Simulation summary

crystal  symmetry  theory  remark  ΔH$_{f}$ [eV/atom]
trigonal AlInBP$_{3}$  P3m1  MS2  doubtful: it includes the strain energy of another functional's geometry  -0.2
orthorhombic Sc$_{4}$As$_{3}$S  Cmmm  PBEsol  -  -1.6
tetragonal Ni$_{4}$Co$_{4}$As$_{3}$P  I4mm  PBEsol  -  -0.4
rhombohedral Zn$_{2}$Be$_{2}$MgS$_{5}$  R3m  PBEsol  -  -1.0
monoclinic Ga$_{2}$InSc$_{2}$N$_{5}$  C2/m  optB88-vdW  doubtful: it includes the strain energy of another functional's geometry  -1.0
tetragonal ZrHfGe  P4/nmm  BEEF-vdW  -  -0.6
rhombohedral YAg$_{2}$KCl$_{6}$  R$\bar{3}$  r2SCAN  -  -1.8
hexagonal RuLiAs  P$\bar{6}$2m  LDA  -  -0.4
monoclinic Cu$_{2}$AgNi  P2/m  LDA  -  0.2
tetragonal Zn$_{2}$Rb$_{2}$H$_{4}$ClF  I4/mmm  SG4  -  -0.5
cubic InPt$_{2}$Zr  Fm$\bar{3}$m  SevenNet-0 (machine-learned potential)  -  -0.8
SrCu2SiSSe3  P1  PBEsol  -  -0.8
rhombohedral Zn$_{2}$Cd$_{2}$S$_{3}$Se  R3m  HSE06  -  -0.8
rhombohedral Ag$_{3}$SeF  R3  SevenNet-0 (machine-learned potential)  -  -0.4
HfZr2Pt3Zn3  Amm2  rSCAN  doubtful: it includes the strain energy of another functional's geometry  -0.9
tetragonal Al$_{4}$Ni$_{5}$Sc  P4/mmm  PBEsol  -  -0.6
cubic Co$_{2}$W  Fd$\bar{3}$m  r2SCAN  -  0.1
PbSn4Te5  R-3m  PBEsol  -  -0.3
Lu3ScB8  P6/mmm  HSE06  -  -0.8
Ca2CdZnSe2S2  C2  r²SCAN+D3(BJ)-ATM  -  -1.4
monoclinic InCdTlI$_{2}$Br$_{4}$  C2  r2SCAN  -  -1.0
cubic RuIr  Pm$\bar{3}$m  PBEsol  -  0.6
monoclinic Mg$_{2}$Ca$_{2}$Si$_{3}$Ge$_{3}$  Pm  PET-OMAD-S (machine-learned potential)  -  -0.2
orthorhombic AgKCsAs  Ama2  SevenNet-0 (machine-learned potential)  -  -0.4
cubic V$_{7}$Ge  Pm$\bar{3}$  LDA  doubtful: it includes the strain energy of another functional's geometry  -0.2
monoclinic AlIn$_{3}$N$_{3}$As  Cm  LDA  -  -0.4
triclinic VNb$_{5}$Hf$_{2}$S$_{12}$  P1  r2SCAN  -  -1.3
rhombohedral Ga$_{3}$InP$_{2}$Sb$_{2}$  R3m  r²SCAN+SOC  -  -0.2
monoclinic Cu$_{10}$NiCo  C2/m  SevenNet-l3i5 (machine-learned potential)  -  0.0
tetragonal GaAl$_{3}$Cu$_{4}$Ge$_{4}$  I4mm  PET-OMat-S (machine-learned potential)  -  0.0
orthorhombic Cu$_{3}$Co$_{6}$Nb$_{2}$Ta  Immm  PBEsol  -  -0.1
cubic SnCu$_{2}$Y  Fm$\bar{3}$m  r²SCAN-L  -  -0.3